Calculated properties

Be3Cu5S6Se2 (P3m1) / DFT-LDA / mean atomic volume 16.1 A^3/atom
Cd2CuO6Zn3 (R3) / PET-OMat-S (machine-learned potential) / mean atomic volume 13.7 A^3/atom
AgTa2 (P4/nmm) / HSE06 hybrid DFT / mean atomic volume 17.7 A^3/atom
Ga4AlSb5 (I-4) / r2SCAN meta-GGA / mean atomic volume 29.0 A^3/atom
In2AsSb (Pmm2) / PET-MAD-S 1.6 (machine-learned potential) / mean atomic volume 31.5 A^3/atom
AlFeMnMo (P4mm), (100) plane strained biaxially by +2.4% / HSEsol / mean atomic volume 12.5 A^3/atom
MoS3 (P6_3) / DFT (PBEsol) / mean atomic volume 20.0 A^3/atom
Hg4S3Te (P-43m) / r2SCAN meta-GGA / mean atomic volume 28.4 A^3/atom
Br4Li2Mg (Cmmm) / DFT (PBEsol) / mean atomic volume 22.9 A^3/atom
BaRuPb2O6 (R-3) / OFR2 / mean atomic volume 15.6 A^3/atom
LaLiNaTe4Y (P2/m) / DFT (PBEsol) / mean atomic volume 30.4 A^3/atom
Cl6InRbSn (P312) / optPBE-vdW / mean atomic volume 33.3 A^3/atom